First-principles data

PET-OMAD-S (machine-learned potential) gives orthorhombic HfTiGe₂Si₂ (F222) a volume of 16 Å³ per atom.